compound, space group, system, theory, result
Pd2ZrAl, "P63/mmc, no. 194", -, r2SCAN meta-GGA, density ρ 8.05 g/cm^3; formation energy with respect to competing phases -18 meV/atom; cohesive energy 5.23 eV atom⁻¹; DOS at EF 0.68 per eV per atom
orthorhombic dicalcium silicide (001) surface, -, -, r2SCAN+rVV10, γ_surf 0.84 J m⁻²
BaLuInO4, Pnma, -, r2SCAN meta-GGA, formation enthalpy -2.87 eV atom⁻¹
ThCr2Si2-type BaRh2As2, I4/mmm, (001) surface, r2SCAN+rVV10, workfunction 1.72 eV
zirconium disulfide (ZrS2), "P63mc, no. 186", -, r2SCAN+D4, theoretical Eg^dir 1.91 eV
Pt5SnP (001) surface, "P4/mmm, no. 123", -, r2SCAN meta-GGA, workfunction 5.67 eV
Pb7PtI16, "P-1, no. 2", -, HSE06 hybrid DFT, theoretical electronic band gap 2.24 eV
PbTi2SnO6, P1, -, HSE06 hybrid DFT, theoretical Eg^dir 2.61 eV
CaLa3AlSi5, "Amm2, no. 38", -, r2SCAN meta-GGA, formation enthalpy -0.69 eV atom⁻¹
strontium diazenide (SrN2), "I4/mmm, no. 139", -, r2SCAN meta-GGA, formation enthalpy -0.65 eV atom⁻¹
Cs3As2Cl9, P-3m1, -, HSE06 hybrid DFT, theoretical Eg^dir 3.21 eV
"Si: the Si(001) surface with 2 Cl and 2 H added, structure ad0781", -, -, PBEsol, energy relative to the starting structure -1.59 eV
Rb2Pd(NO2)2Cl2, "Cmce, no. 64", -, a search for surface states (r2SCAN), theoretical extension of empty surface states into the gap from the conduction band edge 0.08 eV; theoretical in-gap extent of occupied surface states above the bulk VBM 0.03 eV; theoretical part of the energy gap Eg taken up by surface states 0.11 eV
LuCu4Be, "R3m, no. 160", -, r2SCAN meta-GGA, volume 13.1 Å³ per atom
beryllium imide (BeNH), "P4/nmm, no. 129", -, r2SCAN+rVV10, density ρ 1.88 g/cm^3; cohesive energy 4.57 eV atom⁻¹
mixed ClSi–SiH dimer structure (ε = −1%), -, -, GGA-PBE, steric and strain contribution to the energy 0.05 eV per dimer; electron removal energy 5.23 eV